Computed values

Sr2Cu(OH)6 (P21/c) by DFT-r2SCAN => root-mean-square displacement of Sr along one axis at 298 K 0.092 angstrom, root-mean-square displacement of Cu along one axis at 298 K 0.090 angstrom, root-mean-square displacement of O along one axis at 298 K 0.106 angstrom, root-mean-square displacement of H along one axis at 298 K 0.154 angstrom
BiRhSe (P213) by DFT-r2SCAN => root-mean-square displacement of Bi along one axis at 298 K 0.069 angstrom, root-mean-square displacement of Rh along one axis at 298 K 0.065 angstrom, root-mean-square displacement of Se along one axis at 298 K 0.070 angstrom
FeAlO5P (P21/c, #14) by r2SCAN+U => root-mean-square displacement of Fe along one axis at 298 K 0.084 angstrom, root-mean-square displacement of Al along one axis at 298 K 0.073 angstrom, root-mean-square displacement of P along one axis at 298 K 0.071 angstrom, root-mean-square displacement of O along one axis at 298 K 0.094 angstrom
Ir2Fe (Cmcm, #63) by DFT-r2SCAN => root-mean-square displacement of Fe along one axis at 298 K 0.064 angstrom, root-mean-square displacement of Ir along one axis at 298 K 0.056 angstrom
Ba2GeS4 (Pnma, #62) by r2SCAN+rVV10 => root-mean-square displacement of Ba along one axis at 298 K 0.136 angstrom, root-mean-square displacement of Ge along one axis at 298 K 0.100 angstrom, root-mean-square displacement of S along one axis at 298 K 0.142 angstrom
CrB-type calcium monosilicide by DFT-r2SCAN => root-mean-square displacement of Ca along one axis at 298 K 0.091 angstrom, root-mean-square displacement of Si along one axis at 298 K 0.088 angstrom
cesium indium diphosphate (CsInP2O7) (P21/c, #14) by DFT-r2SCAN => root-mean-square displacement of Cs along one axis at 298 K 0.133 angstrom, root-mean-square displacement of In along one axis at 298 K 0.075 angstrom, root-mean-square displacement of P along one axis at 298 K 0.081 angstrom, root-mean-square displacement of O along one axis at 298 K 0.118 angstrom
orthorhombic trilithium hexafluoroferrate by r2SCAN+U => root-mean-square displacement of Li along one axis at 298 K 0.127 angstrom, root-mean-square displacement of Fe along one axis at 298 K 0.083 angstrom, root-mean-square displacement of F along one axis at 298 K 0.109 angstrom